{"compound": "Hf2SnS4Se2", "space_group": "P-3m1", "method": "rVV10", "formation enthalpy [eV/atom]": -1.21}
{"compound": "Ir2BaBAs", "space_group": "I4mm, tetragonal", "method": "HSEsol", "DOS within ~0.2 eV of E_F [states/eV per atom]": 0.213}
{"compound": "CuPt-ordered GaInAs2", "method": "DFT (r2SCAN)", "remark": "without LO-TO splitting", "top zone-centre optical mode [cm-1]": 248}
{"compound": "LaPb2S3", "space_group": "P-3m1, trigonal", "method": "DFT (r2SCAN)", "remark": "without LO-TO splitting", "top zone-centre optical mode [cm-1]": 216}
{"compound": "W3MoC4", "space_group": "Pmm2", "method": "DFT (PBEsol)", "elastic Debye temperature θ_D [K]": 683.8}
{"compound": "Mg3BeN2O", "space_group": "P4/mmm", "method": "DFT (r2SCAN)", "remark": "doubtful", "harmonic mean of the directional hole effective masses [m₀]": 1.196}
{"compound": "HZO", "space_group": "I-4m2, tetragonal", "system": "(001)-plane biaxial strain: +1.5%", "method": "PET-MAD-S 1.6 (machine-learned potential)", "orientation-averaged phonon thermal conductivity at 300 K [W/mK]": 12.83, "300 K lattice thermal conductivity (LTC) transverse to the c axis [W/mK]": 15.98, "c-axis κ_lat at 300 K [W/mK]": 6.511, "average κ_L at 300 K (isotopically pure) [W/mK]": 12.91}
{"compound": "Zr4AgGa", "space_group": "I422", "system": "-2.4% uniaxial strain along [100]", "method": "DFT (r2SCAN)", "softest optical mode frequency at q = 0 (negative if unstable) [cm-1]": 95.53}
{"compound": "LaHgSi", "space_group": "I41md", "method": "DFT (PBEsol)", "V/N [Å^3/atom]": 24.0}
{"compound": "PtK2Se2", "space_group": "Immm, orthorhombic", "system": "strained +2.25% in shear between [100] and [010]", "method": "DFT-LDA", "computed lowest direct bandgap [eV]": 1.359}
{"compound": "Al4InP4Sb", "space_group": "R3m, rhombohedral", "method": "DFT (PBEsol)", "remark": "doubtful: the differences between the cells may be largely numerical noise or rounding", "c-axis κ_lat at 300 K [W/mK]": 14.17}
{"compound": "HgAg2GeS2TeSe", "space_group": "P1, triclinic", "method": "DFT (PBEsol)", "formation enthalpy [eV/atom]": -0.17}
{"compound": "STO", "space_group": "R-3, rhombohedral", "system": "(10-10)-plane biaxial strain: +3%", "method": "DFT (PBEsol)", "softest optical mode frequency at q = 0 (negative if unstable) [cm-1]": 120.2, "average high-frequency dielectric constant": 4.629, "direction-averaged n(0)": 2.151, "expt.": "unstrained SrTiO3 (Pm-3m): electronic permittivity 6.2 (square of refractive index), refractive index 2.409 (single crystal, at 589 nm, Verneuil boule)"}
{"compound": "PbSi2CGe2", "space_group": "P3m1", "system": "+1% biaxial strain in the (11-20) plane", "method": "DFT (r2SCAN)", "V/N [Å^3/atom]": 20.7}
{"compound": "Ag2NaCl3", "space_group": "I4/mmm, tetragonal", "method": "MS0", "computed E_g [eV]": 1.83}
{"compound": "ZnHgCd2S4", "space_group": "R3m, rhombohedral", "method": "Stillinger-Weber (force field)", "remark": "without LO-TO splitting", "top zone-centre optical mode [cm-1]": 442}